crystal  space group  case  theory  remark  result
AlGaN2  P3m1  at 3 GPa  mBJ  -  orientationally averaged effective hole mass (harmonic average) 0.751 m0
ZnAg2Zr2F14  C2/m, monoclinic  -  B1WC  -  calculated direct band gap 1.597 eV
In3Ga4P3Sb4  R3m  +1.5% uniaxial strain along [0001]  PET-MAD-S 1.6 (machine-learned potential)  -  volume per atom 27.8 Å^3/atom
Ni6Pd2Pt  C2/m, monoclinic  -  DFT (PBEsol)  -  density of states within about 0.2 eV of the Fermi energy 1.536 states/eV per atom; degree of spin polarisation around EF -74.87 %; maximum local spin moment 0.736 Bohr magnetons
Mo3Se2S2Te2  Cm, monoclinic  at 3 GPa  rVV10  -  orientationally averaged effective hole mass (harmonic average) 0.889 m0
KFr3Br4  Cmmm, orthorhombic  +3% uniaxial strain along [010]  HSE06 hybrid DFT  -  distance from K to its farthest first-shell neighbor 3.621 Å; mean ε_trans -0.404 %
VNbY2O8  I-4m2, tetragonal  -  HSE06 hybrid DFT  -  volume per atom 13.9 Å^3/atom
InGeTe3  P-31m, trigonal  -  vdW-DF2  doubtful: it includes the strain energy of another functional's geometry  ΔHf -0.06 eV per atom